AuNa<sub>2</sub> (I4/mcm), species: O2; r²SCAN; energy liberated on incorporation of O<sub>2</sub>: 7.82 eV per molecule; gravimetric O<sub>2</sub> uptake in the first step: 1.6 %
ReB2-type WB<sub>2</sub>, species: O2; r²SCAN; energy liberated on incorporation of O<sub>2</sub>: 7.95 eV per molecule; gravimetric O<sub>2</sub> uptake in the first step: 11.7 %
CaTe<sub>3</sub> (Im-3m), species: O2; r²SCAN+rVV10; energy liberated on incorporation of O<sub>2</sub>: 5.41 eV per molecule; gravimetric O<sub>2</sub> uptake in the first step: 3.8 %
In<sub>6</sub>MgCa (P4/mmm), species: O2; r²SCAN; energy liberated on incorporation of O<sub>2</sub>: 11.22 eV per molecule; gravimetric O<sub>2</sub> uptake in the first step: 2.1 %
SrPb2As2 (R-3m), species: O2; rev-vdW-DF2; energy liberated on incorporation of O<sub>2</sub>: 6.33 eV per molecule; gravimetric O<sub>2</sub> uptake in the first step: 2.5 %
Pd<sub>3</sub>Mg<sub>3</sub>GeSb<sub>2</sub> (P3m1), species: O2; r²SCAN; energy liberated on incorporation of O<sub>2</sub>: 10.77 eV per molecule; gravimetric O<sub>2</sub> uptake in the first step: 1.0 %
SrMg7P (I4mm), species: O2; r²SCAN; energy liberated on incorporation of O<sub>2</sub>: 11.89 eV per molecule; gravimetric O<sub>2</sub> uptake in the first step: 9.7 %
AlCu<sub>5</sub> (P-62m), species: O2; r²SCAN; energy liberated on incorporation of O<sub>2</sub>: 9.94 eV per molecule; gravimetric O<sub>2</sub> uptake in the first step: 7.0 %
anti-CdI2-type Ti<sub>2</sub>O (P-3m1), species: O2; r²SCAN; energy liberated on incorporation of O<sub>2</sub>: 10.52 eV per molecule; gravimetric O<sub>2</sub> uptake in the first step: 14.3 %
In<sub>2</sub>Tl<sub>2</sub>Ba (I4/mmm), species: O2; r²SCAN; energy liberated on incorporation of O<sub>2</sub>: 7.81 eV per molecule; gravimetric O<sub>2</sub> uptake in the first step: 1.0 %